{"formula": "bare In0.5Ga0.5As(110)", "case": "surface Ga atom (bonded to 3 As, and to S of the adsorbate; 0.6 Å below the adsorbate-free surface's top heavy atom) beside intact adsorbed H2S, coverage 0.69 per nm²", "xc": "PBEsol ΔSCF on r2SCAN+rVV10 geometries", "remark": "its lab check passed, but had no case like this; the alloy is an ordered stand-in", "ΔBE(Ga 2p3/2) vs. the substrate peak [eV]": 0.09}
{"formula": "amorphous InGaZnO₄ with a surface OH density of 6.9 nm⁻²", "case": "surface Ga atom (bonded to 4 O; 4.7 Å below the adsorbate-free surface's top heavy atom) beside the adsorbed product of the step O-H* + O-AlMeCl* → (O)2AlCl* + CH4 (earlier: AlMe2Cl monomer binds at O-H and loses Me as CH4), coverage 0.86 per nm²", "xc": "r2SCAN ΔSCF on r2SCAN+rVV10 geometries", "remark": "its lab check passed, but had no case like this; one small patch, and a learned potential made the glass; the surface is metastable, as it has a lower form; the product may have lower forms", "ΔBE(Ga 2p3/2) vs. the substrate peak [eV]": -0.21, "ΔBE_initial(Ga 2p3/2) vs. substrate peak [eV]": -0.31, "final-state term of ΔE_B(Ga 2p3/2) relative to the substrate peak [eV]": 0.10}
{"formula": "bare Ge(100), with buckled dimers (p(2×2))", "case": "Ga atom (bonded to 3 C, and to Ge of the surface) of intact adsorbed GaEt3, coverage 0.78 per nm²", "xc": "r2SCAN ΔSCF on r2SCAN+rVV10 geometries", "remark": "not checked against measurements; at best metastable, as a reacted form is lower", "ΔE_B Ga 2p3/2 relative to GaEt3 in the gas phase, Ga with 3 C neighbours [eV]": -2.28, "initial-state part of the Ga 2p3/2 shift (relative to Ga bonded to 3 C in gaseous GaEt3) [eV]": 0.05, "final-state (screening) part of the Ga 2p3/2 shift (relative to Ga bonded to 3 C in gaseous GaEt3) [eV]": -2.33}
{"formula": "hydroxyl-terminated wurtzite ZnO(0001) with bridging OH at a surface density of 5.6 nm⁻²", "case": "Ga atom (in C4H12GaN2; bonded to 2 N, and to 2 O of the surface) of the adsorbed product of the step O-H* + Ga(NMe2)3 → O-Ga(NMe2)2* + HNMe2, coverage 0.92 per nm²", "xc": "PBEsol ΔSCF on r2SCAN+rVV10 geometries", "remark": "not checked against measurements; the slab has an unscreened polarization field; the product may have lower forms", "core-level Ga 2p3/2 binding-energy shift (relative to Ga bonded to 3 N in gaseous Ga(NMe2)3) [eV]": -2.90}
{"formula": "pristine (010) facet of β-phase Ga₂O₃", "case": "surface Ga atom (bonded to 3 O, and to F of the adsorbate; 0.3 Å below the adsorbate-free surface's top heavy atom; one of 2 alike) beside reacted SiF4 (split into F3Si (on Ga and O) and F (on Ga)), coverage 0.73 per nm²", "xc": "r2SCAN ΔSCF on r2SCAN+rVV10 geometries", "remark": "its lab check passed, but had no case like this; the surface is metastable, as it has a lower form; other products may be lower", "ΔBE(Ga 2p3/2) vs. the substrate peak [eV]": 0.50, "ΔBE_initial(Ga 2p3/2) vs. substrate peak [eV]": 0.42, "final-state term of ΔE_B(Ga 2p3/2) relative to the substrate peak [eV]": 0.08}
{"formula": "bare GaN(101̄0) surface", "case": "surface Ga atom (bonded to 3 N, and to C of the adsorbate; 0.2 Å above the adsorbate-free surface's top heavy atom) beside reacted Pt(MeCp)Me3 (split into C8H13Pt (on Ga and N) and CH3 (on Ga)), coverage 1.01 per nm²", "xc": "r2SCAN ΔSCF on r2SCAN+rVV10 geometries", "remark": "its lab check passed, but had no case like this; other products may be lower", "ΔBE(Ga 2p3/2) vs. the substrate peak [eV]": -0.06, "ΔBE_initial(Ga 2p3/2) vs. substrate peak [eV]": -0.13, "final-state term of ΔE_B(Ga 2p3/2) relative to the substrate peak [eV]": 0.07}
{"formula": "bare GaAs(110) surface", "case": "surface Ga atom (bonded to 3 As, and to F of the adsorbate; 0.3 Å below the adsorbate-free surface's top heavy atom) beside the adsorbed product of the step WF6 → WF5* + F*, coverage 0.74 per nm²", "xc": "PBEsol ΔSCF on r2SCAN+rVV10 geometries", "remark": "its lab check passed, but had no case like this; the product may have lower forms; less sure, as electrons probably drifted into a level that the hole pulls down", "ΔBE(Ga 2p3/2) vs. the substrate peak [eV]": -0.02}
{"formula": "clean (1̄11) face of HfO₂ in the monoclinic phase", "case": "Ga atom (in C4H10Ga; bonded to 2 C, and to 2 O of the surface) of the adsorbed product of the step GaEt3 → GaEt2* + Et*, coverage 0.76 per nm²", "xc": "PBEsol ΔSCF on r2SCAN+rVV10 geometries", "remark": "not checked against measurements; the product may have lower forms", "ΔE_B Ga 2p3/2 relative to GaEt3 in the gas phase, Ga with 3 C neighbours [eV]": -0.76}